Simulation summary

- HfO2/SiO2 bilayer on (001) silicon, O atom (bonded to 2 Si at 1.62 to 1.64 Å with an angle of 149°; 2.0 Å from the defect's centre; at the Si/SiO2 interface at the channel's lower face) at a Si dangling bond (backed by two Si and one O) with added F (charge 0; 0.1 Å into the amorphous SiO2 from the Si/SiO2 interface at the channel's lower face) in a stack: PBEsol ΔSCF on HSE06 geometries (remark: atoms' shifts narrowly missed their lab check; one small model of the interface) O 1s core-electron binding energy (CEBE) minus its mean inside the amorphous SiO2 on the channel's top face without the defect -1.00 eV, initial-state (ground-state) contribution to the O 1s CLS vs. the mean line in defect-free amorphous SiO2 on the upper face of the channel -0.04 eV, final-state (screening) part of the O 1s shift relative to the mean line inside the amorphous SiO2 on the channel's upper face without the defect -0.96 eV
- amorphous In-Zn oxide (In:Zn = 1:2), random atom, defect-free: r2SCAN ΔSCF (remark: not checked against measurements; a learned potential made the glass) average O 1s chemical shift from the mean oxygen binding energy in the defect-free film (56 sites) -0.01 eV, lowest O 1s core-level shift among 56 sites, relative to the mean O 1s binding energy of the defect-free film -0.84 eV, O 1s core-level shift (CLS) from the mean O 1s BE of the defect-free film, maximum across 56 sites 0.49 eV, 1σ width of the O 1s core-level shift (CLS) distribution for 56 sites 0.28 eV, O 1s XPS binding energy shift from the oxygen average of the defect-free film, mean of the 4 sites coordinated to 2 In and 1 Zn -0.17 eV, O 1s XPS binding energy shift from the oxygen average of the defect-free film, mean of the 17 sites coordinated to 2 In and 2 Zn -0.08 eV
- In-Zn-O in the amorphous phase (In:Zn at. ratio 5:1), O atom (neighbours In at 2.11 Å (which has 5 O), In at 2.16 Å (6 O), In at 2.31 Å (6 O), In at 2.36 Å (6 O)), pristine, quenched model 3: HSE06 ΔSCF on r2SCAN geometries (remark: not checked against measurements; a learned potential made the glass) EB(O 1s) − ⟨EB(O 1s, defect-free film)⟩ -0.08 eV
- amorphous InGaZnO4 of low density (4.75 g/cm³), O atom (of those within 4 Å) whose 1s level changes most at an O vacancy holding one H (charge +1): LAK ΔSCF on r2SCAN geometries (remark: not checked against measurements; a learned potential made the glass; without the cell's charged background, about 0.2 eV higher per unit of positive charge; some sites include a lasting rearrangement of the glass) average O 1s chemical shift from the mean oxygen binding energy in the defect-free film (24 sites) 0.27 eV, lowest O 1s core-level shift among 24 sites, relative to the mean O 1s binding energy of the defect-free film -0.32 eV, O 1s core-level shift (CLS) from the mean O 1s BE of the defect-free film, maximum across 24 sites 0.83 eV
- Si(001) with an overlayer of Si4O5N2, O atom (bonded to 2 Si at 1.60 to 1.61 Å with an angle of 153°; 3.2 Å from the defect's centre; 2.8 Å into the amorphous Si4O5N2 from the interface) at a Si dangling bond (backed by three Si, a model of the Pb1 centre) with added F (charge 0; 0.4 Å into the Si from the interface) in a stack: r2SCAN ΔSCF on HSE06 geometries (remark: atoms' shifts narrowly missed their lab check; one small model of the interface) O 1s binding energy shift relative to the average inside the defect-free amorphous Si4O5N2 -0.40 eV
- model 2 of an amorphous SiO2 film on amorphous InGaZnO4, O atom (bonded to 2 Ga at 1.88 to 1.89 Å, 1 Zn at 2.04 Å and 1 In at 2.21 Å; 2.6 Å from the defect's centre; 2.2 Å into the amorphous InGaZnO4 from the interface) at an O vacancy with added F (charge +1; 4.0 Å into the amorphous InGaZnO4 from the interface) in a stack: HSE06 ΔSCF (remark: atoms' shifts narrowly missed their lab check; one small model of the interface; includes a wider rearrangement of the stack; atoms move off their sites) O 1s binding energy shift relative to the average inside the defect-free amorphous InGaZnO4 1.08 eV
- amorphous HfO2/amorphous In3GaZn2O8 heterostructure, O atom (bonded to 3 Hf at 2.00 to 2.22 Å; 2.8 Å from the defect's centre; 1.9 Å into the amorphous HfO2 from the interface) at an O vacancy (charge 0; 0.7 Å into the amorphous In3GaZn2O8 from the interface) in a stack: PBEsol ΔSCF on HSE06 geometries (remark: atoms' shifts narrowly missed their lab check; one small model of the interface) O 1s binding energy shift relative to the average inside the defect-free amorphous HfO2 0.25 eV, initial-state component of the O 1s binding-energy shift, referenced to the average peak position inside the pristine a-HfO2 0.36 eV, final-state contribution to the O 1s core-level shift relative to the mean line inside defect-free amorphous HfO2 -0.11 eV
- TaN(001)/amorphous HfO2/TaN(001) with an excess of 4.8 O atoms nm⁻², added O atom (bonded to 1 Hf at 2.07 Å and 4 Ta at 2.16 to 2.64 Å; 0.9 Å outside the electrode's outer plane) at O on N's site (0.9 Å outside the electrode's outer plane) in a stack: r2SCAN ΔSCF (remark: atoms' shifts narrowly missed their lab check; one small model of the interface; the stack has a lower, rebuilt form; the shift's zero is unsure by a few tenths of an eV) shift in the oxygen 1s core-electron binding energy from its mean between 3 and 5.5 Å from the metal in defect-free amorphous HfO2 0.03 eV
- wurtzite BeO (P63mc), B on Be's site next to Li on Be's site, charge 0, atom: O with 1 B at 1.45 Å, 2 Be at 1.66 to 1.67 Å and 1 Li at 1.86 Å, 1.4 Å from the defect: HSE06 ΔSCF on r2SCAN geometries (remark: such values missed their lab check) change in oxygen 1s binding energy from its perfect-crystal value 0.41 eV
- In-Zn-O in the amorphous phase (In:Zn at. ratio 2:1), O atom (neighbours Zn at 1.91 Å (which has 4 O), Zn at 1.92 Å (4 O), In at 2.09 Å (5 O), Zn at 2.11 Å (5 O); 3.36 Å from the defect) at an O vacancy holding one H (charge -1; as H on metal; the missing O was bonded to 3 In; nearest metals In at 1.9 Å, In at 2.0 Å, In at 2.7 Å, Zn at 3.0 Å and Zn at 3.1 Å): r2SCAN ΔSCF (remark: not checked against measurements; a learned potential made the glass; it may ionize in a larger cell; metals trap two of the electrons, and in HSE06 such forms are almost never as stable as charge +1; without the cell's charged background, about 0.2 eV higher per unit of positive charge) EB(O 1s) − ⟨EB(O 1s, defect-free film)⟩ -0.07 eV
- ZrSiO4 (I41/amd), P on Si's site next to interstitial H, charge -2, atom: O with 1 P at 1.81 Å and 2 Zr at 2.05 Å, 1.8 Å from the defect: HSE06 ΔSCF on r2SCAN geometries (remark: such values missed their lab check) change in oxygen 1s binding energy from its perfect-crystal value -1.72 eV
- amorphous HfO2/amorphous InGa3Zn2O8 heterostructure, O atom (bonded to 1 H at 1.00 Å, 1 Ga at 1.81 Å and 1 In at 2.16 Å; bonded to the added H; 3.6 Å into the amorphous InGa3Zn2O8 from the interface) at N on O's site with added H (charge 0; 4.9 Å into the amorphous InGa3Zn2O8 from the interface) in a stack: HSE06 ΔSCF (remark: atoms' shifts narrowly missed their lab check; one small model of the interface; includes a wider rearrangement of the stack) EB(O 1s, with defect) − EB(O 1s, same atom without defect) 0.97 eV
- amorphous In-Ga-Zn oxide (In:Ga:Zn = 10:1:1), O atom (neighbours Ga at 1.92 Å (which has 4 O), In at 2.10 Å (6 O), In at 2.13 Å (5 O); 2.61 Å from the defect) at interstitial H (charge -1; as H on metal; nearest metals Ga at 1.6 Å, In at 2.9 Å, In at 3.1 Å, Zn at 3.2 Å and In at 3.3 Å): r2SCAN ΔSCF (remark: not checked against measurements; a learned potential made the glass; the structure isn't a minimum in HSE06; usually not the lowest form at this charge; without the cell's charged background, about 0.2 eV higher per unit of positive charge) EB(O 1s) − ⟨EB(O 1s, defect-free film)⟩ -0.09 eV
- amorphous Ga-Zn oxide (Ga:Zn = 1:1), O atom (of a hydroxyl; neighbours Zn at 1.99 Å (which has 4 O), Zn at 2.01 Å (4 O), Zn at 2.18 Å (3 O); H at 0.992 Å; 0.99 Å from the defect) at interstitial H (charge -1; as a hydroxyl; nearest metals Zn at 2.3 Å, Zn at 2.5 Å, Zn at 2.6 Å, Zn at 2.6 Å and Ga at 2.8 Å): r2SCAN ΔSCF (remark: a learned potential made the glass; metals trap two of the electrons; without the cell's charged background, about 0.2 eV higher per unit of positive charge) EB(O 1s) − ⟨EB(O 1s, defect-free film)⟩ 0.28 eV
- Si(111), with one Cl on each top Si atom, O atom (bonded to 2 Si of the surface) of reacted H2O2 (split into H2O (with no bond to the surface) and O (on Si)), coverage 0.87 per nm²: HSE06 ΔSCF on r2SCAN+rVV10 geometries (remark: not checked against measurements; other products may be lower) chemical shift ΔEb of the O 1s photoelectron line, referred to O attached to H and a second O in gas-phase H2O2 -4.15 eV
- pristine GaN(10-10), O atom (in HO2; bonded to H and O, and to Ga of the surface; donating an H bond to N) of reacted H2O2 (split into HO2 (on Ga) and H (on N)), adsorbed at an areal density of 1.01/nm²: r2SCAN ΔSCF on r2SCAN+rVV10 geometries (remark: not checked against measurements; other products may be lower; less sure, as electrons probably drifted into a level that the hole pulls down) chemical shift ΔEb of the O 1s photoelectron line, referred to O attached to H and a second O in gas-phase H2O2 -2.23 eV, final-state (screening) part of the O 1s shift relative to O bonded to H and O in gaseous H2O2 -3.27 eV